A Zn atom (bonded to 4 O and 1 H; to 5 O without the defect; 2.21 Å from the defect) at an O vacancy holding two H (charge 0; as two H on metals; the missing O was bonded to 2 In and 2 Zn; nearest metals Zn at 2.0 Å, In at 2.1 Å, Zn at 2.5 Å, In at 2.7 Å and In at 3.4 Å) in amorphous In-Zn mixed oxide with a molar In-to-Zn ratio of 1:1 was studied in r2SCAN (remark: not checked against measurements; a learned potential made the glass; the structure isn't a minimum in HSE06; with the core hole its sign may differ), where its initial-state ΔBE(Zn 1s) vs. the Zn mean in the defect-free film equals 0.33 eV and its change in the atom's initial-state Zn 1s binding energy on introducing the defect equals 0.18 eV.
A Zn atom (bonded to 4 O; 3.25 Å from the defect) at an O vacancy holding one H (charge +1; as H on metal; the missing O was bonded to 2 Ga and 2 Zn; nearest metals Ga at 2.2 Å, Zn at 2.4 Å, Ga at 2.4 Å, Zn at 2.6 Å and Ga at 3.5 Å) in amorphous Ga-Zn mixed oxide with a molar Ga-to-Zn ratio of 2:1 was studied in LAK on r2SCAN geometries (remark: such values missed their lab check; a learned potential made the glass), where its ⁶⁷Zn quadrupole coupling constant (C_Q) equals -24.5 MHz.
Within LAK on r2SCAN geometries, an In atom (neighbours O at 2.13, 2.14, 2.18, 2.23 and 2.24 Å; H at 1.95 Å; nearest metal Zn at 3.29 Å; 1.95 Å from the defect) at an O vacancy holding one H (charge -1; as H on metal; the missing O was bonded to 4 In; nearest metals In at 2.0 Å, In at 2.2 Å, In at 2.3 Å, In at 2.6 Å and Zn at 3.5 Å) in amorphous In-Zn mixed oxide with a molar In-to-Zn ratio of 2:1 (remark: such values missed their lab check, which had only other elements; a learned potential made the glass; it may ionize in a larger cell; metals trap two of the electrons, and in HSE06 such forms are almost never as stable as charge +1) is found to have a ¹¹⁵In NQCC (C_Q) of -174 MHz and an EFG asymmetry parameter η of 0.72.
the aqueous equilibrium [Sc(C3H2O4)(H2O)4]⁺ + H2O ⇌ [Sc(C3H2O4)(OH)(H2O)4] + H⁺ (ligand, in any protonation state: malonate) was studied in PBE0-D3(BJ)/SMD//B3LYP-D4 with no outer waters and a literature proton hydration energy (remark: the same calculation in ωB97M-V/SMD missed its lab check; the method's mean absolute error on like measurements is 4.1 log units), where its −log₁₀ Ka (T = 25 °C) equals 7.8.
Within LAK on r2SCAN geometries, an In atom (neighbours O at 2.04, 2.08, 2.08 and 2.18 Å; H at 2.43 Å; nearest metal In at 2.99 Å; 2.21 Å from the defect) at an O vacancy holding one H (charge 0; as H on metal; the missing O was bonded to 3 In; nearest metals In at 2.1 Å, In at 2.1 Å, In at 2.2 Å, In at 3.1 Å and Zn at 3.5 Å) in amorphous In-Zn mixed oxide with a molar In-to-Zn ratio of 5:1 (remark: not checked against measurements; a learned potential made the glass; the structure isn't a minimum in HSE06; it may ionize in a larger cell; the isotropic part lacks core polarization; this form is never the stable one in HSE06) is found to have a ¹¹⁵In hyperfine tensor average (Axx + Ayy + Azz)/3 of 653 MHz, a ¹¹⁵In hyperfine interaction along the principal axis of weakest coupling of 612 MHz, a principal hyperfine parameter Aii of ¹¹⁵In (second largest in magnitude) of 616 MHz and a ¹¹⁵In hyperfine coupling tensor principal component (largest in magnitude) of 733 MHz.
Within HSE06-D3(BJ)//r2SCAN+rVV10, the reaction Cl(g) + H* → HCl(g) (abstraction by a radical) at a surface C atom on hydrogen-terminated 4H-SiC(0001̄) surface (0.98 nm² supercell) (remark: not checked against measurements; a state is metallic, and so sensitive to the k-mesh; its electronic state is in doubt; the surface has already gained unpaired spins) is found to have a pre-reaction adsorption energy (negative = energetically favorable) of -0.69 eV.
An O atom (bonded to 3 In and 1 Zn; 2.82 Å from the defect) at an O vacancy (charge 0; the missing O was bonded to 3 In and 1 Zn; nearest metals In at 1.7 Å, Zn at 1.8 Å, In at 2.1 Å, In at 2.6 Å and Zn at 3.5 Å) in In-Ga-Zn oxide (amorphous, 2:1:2 metal atomic ratio) was studied in r2SCAN (remark: not checked against measurements; a learned potential made the glass; with the core hole its sign may differ), where its initial-state ΔBE(O 1s) vs. the O mean in the defect-free film equals 0.11 eV and its change in the atom's initial-state O 1s binding energy on introducing the defect equals 0.46 eV.
Within r2SCAN, GaP (F-43m) with Si on 1.56% of the P sites (3.9×10²⁰ cm⁻³) (periodic array of neutral dopants, at the undoped r2SCAN lattice) (remark: not checked against measurements) is found to have a Δ(EV − EF) due to SOC for the undoped host with rigid bands at the same hole concentration p of 0.026 eV.
Within PBEsol on r2SCAN+rVV10 geometries, a free-standing (100) slab of polar orthorhombic (Pca21) ZrO₂ with 6 cation layers (c-polar, 1×2, unterminated surfaces, Ce for Zr at 1 per 51 Å² cell, dopants sited in the second cation layer) (remark: the same calculation in r2SCAN+rVV10 missed its lab check; the doped film is only metastable with the dopants in the middle) is found to have a Ce segregation energy from the middle of the slab, negative values favourable of -0.060 eV per Ce.
Within HSE06, substitutional Ag on the Si site in zinc-blende SiGe [F4̄3m] (an ordered alloy, charge -1, spin 1, about C3v symmetry, nucleus: Ag with 4 Ge at 2.44 to 2.51 Å, part of the defect and with the most spin) (remark: the ground state is unsure) is found to have a spin density integrated over the atom's Voronoi cell of 0.291 electrons, a local s-channel spin population (PAW-sphere projection) of -0.003 electrons, a p-orbital spin population in the atom's PAW sphere of 0.043 electrons and a d-projected spin magnetization within the atom's PAW sphere of 0.074 electrons.
An O atom (bonded to 3 Ga; 3.60 Å from the defect) at interstitial H (charge -1; as a hydroxyl; nearest metals Ga at 2.4 Å, Ga at 2.6 Å, Ga at 3.0 Å, Ga at 3.4 Å and Ga at 3.4 Å) in amorphous Ga2O3 was studied in LAK on r2SCAN geometries (remark: such values missed their lab check; a learned potential made the glass; metals trap two of the electrons; includes a lasting rearrangement of the glass), where its ¹⁷O QCC (C_Q) equals 5.99 MHz.
Within DLPNO-CCSD(T)/CBS//B3LYP-D4 plus ωB97M-V/SMD solvation, the aqueous cleavage of the Si-C bond of Si(OH)2-CH2 in the ring Si(OH)2CH2(SiH2CH2) (a cluster model of SiC or SiCO) by water (3 further explicit waters, in pure water, an alternative to the lowest path found, associative path) (remark: this method missed its lab check) is found to have a ΔG‡(25 °C, largest rise from reactants or any earlier minimum) of 134.8 kJ mol⁻¹.
the reaction 1/2 [Cu(iPr-amd)]2(g) + 3 Al(C2H5)3(g) → CuAl2(s) + Al(iPr-amd)(C2H5)2(g) + 7/2 C2H4(g) + 7/2 C2H6(g) (iPr-amd: N,N'-diisopropylacetamidinate) was studied in rev-vdW-DF2 (remark: this method missed its lab check, putting depositions too far uphill), where its electronic energy of reaction equals -2.15 eV, its reaction free energy ΔG(T = 200 °C, pi = 1 bar for each gas) equals -4.89 eV, its reaction free energy ΔG(T = 300 °C, pi = 1 bar for each gas) equals -5.43 eV and its reaction free energy ΔG(T = 400 °C, pi = 1 bar for each gas) equals -5.95 eV.
A C atom (in C5H7O2, which has no bond to the surface; bonded to O and 2 C; one of 2 alike) of reacted acetylacetone (enol) (split into C5H7O2 (with no bond to the surface) and H (on N)) on β-Si₃N₄(101̄0) slab terminated by 4.5 NH₂ and 4.5 NH per square nanometer of surface (surface concentration Γ = 0.76 nm⁻²) was studied in HSE06 ΔSCF on r2SCAN+rVV10 geometries (remark: its lab check passed, but had no case like this; other products may be lower), where its binding energy Eb of the carbon 1s level with respect to the vacuum level of the surface without adsorbates (calibrated to one measured line) equals 290.97 eV.
Within r2SCAN+rVV10//rev-vdW-DF2, MoO₂Br₂* + SiI₃* → MoO₂Br* + SiBrI₃* on the Mo/Si-terminated tetragonal MoSi₂(110) surface (remark: the same calculation in rev-vdW-DF2 missed its lab check; a much lower path may exist) is found to have a barrier height from the separately adsorbed reactants of 1.47 eV.
Within r2SCAN-D4/SMD//B3LYP-D4 with 12 explicit outer waters, the reduction [TiF₅(H₂O)]⁻ + e⁻ → [TiF₅(H₂O)]²⁻ in water (remark: the method's mean absolute error on like measurements is 0.30 V) is found to have an E⁰ vs. standard hydrogen electrode of -1.10 V.
The Zn-Ga pair (Zn_Al–Ga_Al) in alpha-Al₂O₃ [R3̄c] (charge 0, spin 1/2, about C1 symmetry, nucleus: O with 3 Al at 1.84 to 1.92 Å and 1 Zn at 2.16 Å, 2.66 Å from the atom with the most spin) was studied in HSE06 (remark: HSE06, which gave the structure, may spread the hole too far), where its ¹⁷O principal hyperfine coupling constant (smallest in magnitude) equals 1.69 MHz, its oxygen-17 hyperfine interaction tensor eigenvalue with the middle absolute value equals 1.94 MHz, its oxygen-17 hyperfine interaction tensor eigenvalue farthest from zero equals -18.1 MHz and its A_iso^core(¹⁷O) equals 5.31 MHz.
Within RPBE//rev-vdW-DF2, atomic H adsorbed on Si-terminated MnP-type RhSi(011) (axes b < a < c) precovered with 4.4 CH2CHCH2 per nm² (surface cell area 1.58 nm²) (remark: the same calculation in rev-vdW-DF2 missed its lab check on clean surfaces) is found to have a formation energy relative to H₂(g) of -0.20 eV and an adsorption energy penalty vs. the clean surface (positive = weaker binding) of 0.02 eV.
Within r2SCAN, interstitial C in Hf [P63/mmc] (most stable site, C next to 6 Hf) (remark: rough, from a coarse k-mesh) is found to have a relaxation volume ΔV_rel of 7.2 Å3.
CH₃CH(CH₃)OH* → CH₃CH(CH₃)O* + H* on Ru(0001) at a precoverage of 1.3 COD per nm² (1.59 nm² cell, cod: 1,5-cyclooctadiene) was studied in rev-vdW-DF2 (remark: this method missed its lab check on clean surfaces' barriers; the clean surface's cell may differ in width), where its ΔΔE_TS (covered − clean, each vs. gas phase) equals -0.02 eV.
Within LDA + Kubo-Greenwood on PBEsol geometries, randomly placed Rh atoms on Co sites in CoSi₂ [Fm3̄m] (9% of Co sites, equivalent to 2.9 per 100 total lattice sites, no thermal vibrations, isotropic average) (remark: the extrapolation to zero broadening is over 20% unsure) is found to have a residual (zero-temperature) resistivity of 7.9 μΩ·cm and a concentration-normalised residual resistivity of the defects of 2.7 μΩ cm per % of sites.
Within r2SCAN, an O atom (bonded to 4 Zn; 3.26 Å from the defect) at an O vacancy holding two H (charge +2; as one H on metal and a hydroxyl; the missing O was bonded to 4 Zn; nearest metals Zn at 1.9 Å, Zn at 2.0 Å, Zn at 2.4 Å, Zn at 2.7 Å and Zn at 3.5 Å) in amorphous Ga-Zn mixed oxide with a molar Ga-to-Zn ratio of 1:5 (remark: not checked against measurements; a learned potential made the glass; without the cell's charged background, about 0.2 eV higher per unit of positive charge; with the core hole its sign may differ) is found to have an initial-state ΔBE(O 1s) vs. the O mean in the defect-free film of 0.11 eV and a change in the atom's initial-state O 1s binding energy on introducing the defect of 0.06 eV.
An O atom (bonded to 2 Ga and 1 Zn; 3.79 Å from the defect) at an O vacancy (charge 0; the missing O was bonded to 3 Ga; nearest metals Ga at 1.2 Å, Ga at 1.7 Å, Ga at 3.0 Å, Zn at 3.1 Å and Ga at 3.5 Å) in In-Ga-Zn oxide (amorphous, 1:4:1 metal atomic ratio) was studied in r2SCAN (remark: such values missed their lab check; a learned potential made the glass), where its ¹⁷O QCC (C_Q) equals 5.33 MHz and its EFG asymmetry parameter η equals 0.37.
NH₃* → NH₂* + H* on acac-precovered Rh(211) (1.7 acac/nm²) (1.78 nm² cell, acac: acetylacetonate) was studied in RPBE//rev-vdW-DF2, where its activation energy (Ea) relative to the adsorbed reactant state equals 1.19 eV and its reverse barrier referenced to the products adsorbed separately equals 1.24 eV.